Calculated properties

* VWGe4 (space group Pmc21): r²SCAN energy of formation -0.02 eV/atom
* lanthanum ruthenium aluminum oxide La$_2$RuAlO$_6$ (space group P4/mmm, No. 123): GGA-PBEsol energy of formation -2.73 eV/atom
* Cu$_2$NCl (space group P-4m2, No. 115): SevenNet-l3i5 (machine-learned potential) (remark: doubtful: it relaxed to a cell whose proportions differ from the given one's by over 8%) energy of formation 0.29 eV/atom
* CsCrTa2O7 (space group Pmc21): PBE+U energy of formation -2.86 eV/atom
* WMoScCsO$_8$ (space group P3m1, No. 156): GGA-PBE energy of formation -2.51 eV/atom
* Hf4N3 (space group I4/mmm): PET-OMat-S (machine-learned potential) energy of formation -1.59 eV/atom
* TaWS$_3$Se (space group P3m1, No. 156): PBE+D3(BJ) energy of formation -0.95 eV/atom
* TiTaGe2Si2 (space group C2): PET-OMat-S (machine-learned potential) energy of formation -0.40 eV/atom
* InSbPAs (space group Pmm2, No. 25): PBEsol+D3(BJ) (remark: doubtful: it includes the strain energy of another functional's geometry) energy of formation -0.01 eV/atom
* InSc3O6 (space group Cm): PW91 (remark: doubtful: it includes the strain energy of another functional's geometry) energy of formation -3.03 eV/atom
* lead titanium niobium oxide Pb$_2$TiNbO$_6$ (space group P4/mmm, No. 123): LDA (remark: doubtful: it includes the strain energy of another functional's geometry) energy of formation -2.50 eV/atom
* sodium yttrium zirconium oxide NaYZr$_2$O$_6$ (space group Amm2, No. 38), started as Cm: MACE-MPA-0 (machine-learned potential) energy of formation -3.19 eV/atom
* CoNiF$_2$Cl$_2$ (space group Cmmm, No. 65): GGA-PBE energy of formation -1.11 eV/atom
* zinc tin nitride (ZnSnN$_2$) (space group P-6m2, No. 187): r²SCAN (remark: doubtful: it includes the strain energy of another functional's geometry) energy of formation 0.63 eV/atom
* MnSrCO$_2$ (space group Pmmm, No. 47): r²SCAN (remark: doubtful: it includes the strain energy of another functional's geometry) energy of formation -1.22 eV/atom
* PbSc2B2O7 (space group R32): r²SCAN energy of formation -2.81 eV/atom